First-principles data

B2GP-PLYP-D3(BJ)//ωB97X-D3(BJ) predicts that the gas-phase ion-pair formation e⁻ + SiH2(SMe2) → SiH2⁻ + Me2S⁺ + e⁻ (remark: not checked against measurements) has a 0 K thermochemical threshold energy of 8.64 eV. ωB97M-V//ωB97X-D3(BJ) gives the gas-phase dissociative ionization e⁻ + Rh(hfac)(C2H4)2 → Rh(C2H4)2⁺ + hfac + 2 e⁻ (hfac: hexafluoroacetylacetonato) (remark: not checked against measurements; a ground state's spin is unsure) a 0 K thermochemical threshold energy of 10.96 eV. B2GP-PLYP-D3(BJ)//ωB97X-D3(BJ) predicts that the gas-phase ion-pair formation e⁻ + GaMe3(NH3) → GaMe3⁻ + NH3⁺ + e⁻ (remark: not checked against measurements) has a 0 K thermochemical threshold energy of 10.92 eV. B2GP-PLYP-D3(BJ)//ωB97X-D3(BJ) predicts that the gas-phase dissociative ionization e⁻ + BMe2(NH2) → BMe(NH2) + CH3⁺ + 2 e⁻ (remark: not checked against measurements) has a 0 K thermochemical threshold energy of 14.12 eV. PBE0-D3(BJ)//ωB97X-D3(BJ) gives the gas-phase dissociative ionization e⁻ + ZrCp(NH2)2 → Zr(NH2)2 + Cp⁺ + 2 e⁻ (remark: not checked against measurements; a ground state's spin is unsure) a 0 K thermochemical threshold energy of 12.78 eV. r2SCAN-D4//ωB97X-D3(BJ) gives the fragmentation of an isolated SiH2(C2H4) molecule into SiH2⁻ and C2H4 upon electron attachment (remark: not checked against measurements) a 0 K thermochemical threshold energy of 0.82 eV. r2SCAN-D4//ωB97X-D3(BJ) gives the gas-phase dissociative electron attachment e⁻ + Pd(allyl) → Pd⁻ + allyl (remark: not checked against measurements) a 0 K thermochemical threshold energy of 1.20 eV. ωB97M-V//ωB97X-D3(BJ) gives the gas-phase electron-impact dissociative ionization e + Co(CO)(NO)(N2) → Co(CO)(N2)⁺ + NO + 2e (remark: not checked against measurements; spin-contaminated) a 0 K thermochemical threshold energy of 7.95 eV. CCSD(T)//ωB97X-D3(BJ) predicts that the gas-phase dissociative electron attachment e⁻ + PH2(NHtBu) → PH(NHtBu)⁻ + H (remark: not checked against measurements) has a 0 K thermochemical threshold energy of 2.44 eV. PBE0-D3(BJ)//ωB97X-D3(BJ) predicts that the gas-phase dissociative ionization e⁻ + BMe2(NEt2) → BMe2⁺ + NEt2 + 2 e⁻ (remark: not checked against measurements) has a 0 K thermochemical threshold energy of 11.13 eV. CCSD(T)//ωB97X-D3(BJ) gives the gas-phase ion-pair formation e⁻ + nPr → C2H4⁺ + CH3⁻ + e⁻ (parent molecule: propyl radical) (remark: not checked against measurements) a 0 K thermochemical threshold energy of 11.36 eV. ωB97M-V//ωB97X-D3(BJ) predicts that the production of NH2⁻ plus HfCl2(NH2) by dissociative attachment of a free electron to vapor-phase HfCl2(NH2)2 (remark: not checked against measurements) has a 0 K thermochemical threshold energy of 3.96 eV. r2SCAN-D4//ωB97X-D3(BJ) gives the gas-phase ion-pair formation e⁻ + c-C4H2F4 → C4HF4⁺ (SMILES FC1(F)[C]=CC1(F)F) (rearranged) + H⁻ + e⁻ (parent molecule: 3,3,4,4-tetrafluorocyclobutene) (remark: not checked against measurements) a 0 K thermochemical threshold energy of 11.59 eV. r2SCAN-D4//ωB97X-D3(BJ) gives the gas-phase dissociative electron attachment e⁻ + AlMe(O2CH) → AlMe + O2CH⁻ (remark: not checked against measurements) a 0 K thermochemical threshold energy of 1.04 eV. PBE0-D3(BJ)//ωB97X-D3(BJ) predicts that the gas-phase dissociative ionization e⁻ + SiH(NHtBu) → Si(NHtBu) + H⁺ + 2 e⁻ (remark: not checked against measurements) has a 0 K thermochemical threshold energy of 16.69 eV. CCSD(T)//ωB97X-D3(BJ) predicts that the gas-phase ion-pair formation e⁻ + Si(vinyl)F → Si(vinyl)⁺ + F⁻ + e⁻ (remark: not checked against measurements) has a 0 K thermochemical threshold energy of 9.75 eV.